First-principles data

LDA run on SnAg₃ in P6̄m2, 2.5 GPa finished: change in volume = -2.233 %
rev-vdW-DF2 run on h-boron nitride in P6₃/mmc, 6 GPa finished: change in volume = -10.20 %
PBE run on Ag₂I₃ in R3̄c, 8 GPa finished: change in volume = -17.72 %
PBEsol run on Ni₂AsSb in P6̄m2, 8 GPa finished: change in volume = -4.909 %
PBE run on Na₂SeO in P6̄m2, 10 GPa finished: change in volume = -20.41 %
r2SCAN run on YScO3 in R-3c, at 4.5 GPa finished: change in volume = -2.614 %
PBEsol run on ZrSc₂PbO₆ in R32, 12 GPa finished: change in volume = -7.074 %
PBE run on AlTi₆SiC₄ in P6̄m2, 4 GPa finished: change in volume = -2.225 %
r2SCAN run on W3MoO12 in I4mm, at 4 GPa finished: change in volume = -2.408 %
PBEsol run on WMo₂O₉ in P3̄m1, 7.5 GPa finished: change in volume = -2.971 %
PBE run on CuCa₂SbO₄ in P4/mmm, 10 GPa finished: change in volume = -9.492 %
PBE run on PbSb2O6 in P-31m, at 1.5 GPa finished: change in volume = -1.710 %
PBEsol run on Co₃Ti₃Ge₂Si in P6̄, 12 GPa finished: change in volume = -5.369 %
PBEsol run on NaPSeTe in P3m1, 3 GPa finished: change in volume = -8.324 %
PBE run on GaInZn₃O₆ in R3m, 5 GPa finished: change in volume = -3.153 %
PBE+D3(BJ) run on In₂SbBi in P4mm, 1.5 GPa finished: change in volume = -3.320 %